Calculated properties

Calculations on AgCuSiTe4Zn (I-4) with the study of doping limits (r²SCAN+rVV10, against HSE06's band edges) yield a p-type Fermi-level pinning energy above the valence-band maximum of -0.01 eV and an n-type Fermi-level pinning position below the conduction band edge of 1.249 eV. Calculations on a dilute As solute in Ti4CN3 (Pm-3m) with DFT (r2SCAN) yield an arsenic heat of solution of 2.70 eV, an As solution enthalpy at saturation of 3.89 eV and a volume change per As solute atom of 14.7 Å3.